According to DFT (r2SCAN), the (101) face of Zn4SbTe2I (#121) has an ionization energy of 5.5 eV. At the r²SCAN with the coupling to phonons level, ZrNb2C3 (#194) shows an electronic specific heat coefficient γ calculated with r2SCAN of 6.49 mJ/(mol K²).